First-principles data

- Lu3RuO7 (space group Amm2, No. 38): HSE06 hybrid DFT electronic permittivity 5.17, refractive index 2.27, birefringence 0.021, reflectance below the gap 0.151, electronic polarisability 18.7 Å³ per formula unit